Task: estimate the r2SCAN+rVV10, against HSE06's band edges result for Ge on Te's site in CdZnTe2 (I-42d).
Answer: donor ionization energy 1.68 eV, acceptor energy level E_A measured from the top of the valence band 0.59 eV and deepest defect level measured from the nearest band edge 0.61 eV

Q: What does r2SCAN+rVV10 give for Sc6GaTe3S2 (C2/m, monoclinic)?
A: The modulus of elasticity in shear is 52 GPa and the Young's modulus of elasticity is 128 GPa.

Q: What does r²SCAN give for Sc4Pt3Cu (Pm, monoclinic)?
A: The bulk modulus B_0 is 119 GPa.

Q: What does Slack's formula on r2SCAN's elastic constants give for PbMg7Sc16O32 (P-43m, cubic)?
A: The κ_L (Slack, 300 K) is 3.5 W/mK.

Q: What does r2SCAN+rVV10 give for the (110) face of ScHfRu2 (Fm-3m, cubic)?
A: The workfunction is 4.30 eV.

Task: estimate the GGA-PBEsol result for the (101) face of YSc2Mg2 (I4/mmm, tetragonal).
Answer: workfunction 3.27 eV

Task: estimate the r²SCAN result for the (130) surface of Ti3GeC (Cmcm).
Answer: workfunction 4.20 eV

Q: What does r²SCAN give for SrCu4P3 (P4/mmm)?
A: The modulus of elasticity in shear is 55 GPa and the Young's modulus of elasticity is 141 GPa.

Q: What does r2SCAN+rVV10 give for Hf7N8 (P-1, triclinic)?
A: The theoretical band-gap energy is 0.00 eV.

Task: estimate the the study of a defect (r2SCAN, against HSE06's band edges) result for interstitial Ni in Mg2SnGeN4 (Pmn21).
Answer: defect formation enthalpy at mid-gap E_F under the growth conditions most favourable to the defect 3.42 eV and interstitial E_f at E_F = E_g/2 (elemental chemical potential) 3.00 eV

Task: estimate the r²SCAN result for ordered Mg0.5Zn0.5S (Pna21, orthorhombic).
Answer: r2SCAN electronic dielectric constant 4.49

Task: estimate the r²SCAN result for the (001) face of CsGdSiS4 (P212121, orthorhombic).
Answer: molecular H2 adsorption energy (DFT, r2SCAN) -0.05 eV

Task: estimate the r²SCAN result for the (310) face of Mg2AgAl (Cmcm, orthorhombic).
Answer: surface energy per unit area 0.88 J/m²

Task: estimate the r²SCAN result for HeCa3Al2O6 (I4/mmm, tetragonal).
Answer: theoretical band-gap energy 4.09 eV

Task: estimate the RPBE result for the (010) face of Ti3MnB4 (Pmmm, orthorhombic) (slab: large).
Answer: RPBE adsorption energy of H -1.159 eV

Q: What does r²SCAN give for La4Nd4O7S4 (Cm)?
A: The cell volume per atom is 20.3 Å³ per atom.

Q: What does r²SCAN give for the (110) face of LiTl7Ti8W8O40F8 (Cm, monoclinic)?
A: The surface energy per unit area is 0.58 J/m².

Task: estimate the HSE result for Gd3Ta12SbO36 (Cm, monoclinic).
Answer: theoretical band-gap energy 4.07 eV

Q: What does HSE06+D3 give for Li2BaGeO4 (I-42m)?
A: The ΔE_f is -2.36 eV/atom.

Task: estimate the r²SCAN result for TiNbB4 (P6/mmm, hexagonal).
Answer: magnetization M 0.00 Bohr magnetons per atom

Q: What does r2SCAN+rVV10 give for Y4Mg3Sn (R-3m, rhombohedral)?
A: The magnetization M is 0.00 Bohr magnetons per atom.

Q: What does r²SCAN give for Ca3MoO6 (P21/c)?
A: The magnetization M is 0.00 Bohr magnetons per atom.

Q: What does r²SCAN give for the (001) face of LuScRh8B8 (P-4m2, tetragonal) (remark: on (001), nearest to Lu and Rh)?
A: The final-state energy for CH4 dissociation onto adjacent sites (r2SCAN) is 0.26 eV.

Task: estimate the HSE result for Li3Ta7O19 (P63/m).
Answer: magnetization M 0.00 Bohr magnetons per atom